Calculated properties

## isolated Cr⁰–Co⁰ atom pair, lowest electronic state found, relative to the separated-atom limit
scalar-relativistic PBE0 results
remark: not checked against measurements
pair interaction energy at an interatomic distance of 0.5 Å: 1091.3 eV
pair interaction energy at an interatomic distance of 0.6 Å: 551.4 eV
pair interaction energy at an interatomic distance of 0.7 Å: 297.3 eV
pair interaction energy at an interatomic distance of 0.8 Å: 169.6 eV
pair interaction energy at an interatomic distance of 0.9 Å: 98.66 eV
pair interaction energy at an interatomic distance of 1 Å: 57.15 eV

## 2×1 reconstruction of Si(100) with one OH and one H coadsorbed on each dimer and OH at the same end of every dimer in a row, reaction OH* + BuSH → SBu* + H2O (BuSH = butanethiol), supercell area 1.18 nm², p_gas = 10 Pa
transition-state theory on ωB97M-V//r2SCAN+rVV10 results
remark: r2SCAN+rVV10 missed its lab check on sticking probabilities
activation energy of the reaction from the adsorbed state, from the local Arrhenius slope at 250 °C: 1.15 eV
log10 of the surface reaction rate constant relative to the adsorbed state, k in s⁻¹, T = 250 °C: 0.8
log10 of the rate constant of the reverse reaction in s⁻¹ at 250 °C: 1.3
log10 of the fraction of impinging molecules that react at 250 °C: -11.9

## amorphous In-Ga-Zn oxide (In:Ga:Zn = 3:1:2), In atom (bonded to 5 O at 2.10 to 2.20 Å), defect-free, quenched sample 4
LAK on r2SCAN geometries results
remark: such values missed their lab check, which had only other elements; a learned potential made the glass; the sign means little, as η is near 1
¹¹⁵In quadrupole coupling C_Q (eQV_zz/h): -145 MHz

## Ir(211) with adsorbed cyclo-CH(O)CH2CH2CHCHCH2CH2CH
RPBE//rev-vdW-DF2 results
remark: the same calculation in rev-vdW-DF2 missed its lab check
formation energy w.r.t. H2O(g) + CH4(g) + H2(g): 8.91 eV

## interstitial N at the metastable form of the coincidence interface of C54 TiSi2(001) with N-terminated TiN(111), one solute atom per 1.38 nm², matched at 7:19 surface cells, rotated by 4.2°, TiN strained by -3.1% and -3.6%, with a the shortest axis and c the longest
DFT-PBEsol results
remark: not checked against measurements; an idealized interface, with no sites tried inside the TiN; the clean interface may be only metastable
segregation energy at the most stable site, relative to an interstitial site in bulk TiSi2 (negative = favourable): -1.65 eV

## bare α-MoO3(010), ligand transfer O* + CCl4 → O-CCl3* + Cl*, which hands Cl to a top Mo atom (originally bonded to 6 O), 1.29 nm² cell
ωB97M-V//r2SCAN+rVV10 results
remark: not checked against measurements; the slab may be too thin
reactant adsorption energy before reaction (negative means binding): -0.30 eV
reaction energy relative to the separated reactants: 0.48 eV

## F-decorated Ge dangling-bond defect (two Ge-Ge back bonds, one Ge-O back bond) close to the Ge(001)-Al2O3 interface, 0.8 Å beneath the top (001) surface of Ge in contact with Al2O3, interface 1
DFT-r2SCAN results
remark: one site in one model; shallow levels aren't counted; a lower structure may be missing; the passivant also bonds to other atoms
single stable charge state over the full range of EF in the Ge gap: 0.00 e

## wurtzite AlN (space group P63mc), Li on Al's site, in its lowest form at each charge
DFT-HSE06 results
remark: not checked against measurements
min eig(Pij), elastic dipole tensor, q = -2, EF − E_VBM = 0 (positive for expansion): -8.1 eV
P2 (principal elastic dipole components ordered P1 ≤ P2 ≤ P3, positive = expansive), q = -2, EF = E_VBM: 13.4 eV
highest principal component of the elastic dipole tensor, P_max (charge state -2, Fermi level at the valence band maximum, positive for expansion of the host): 13.4 eV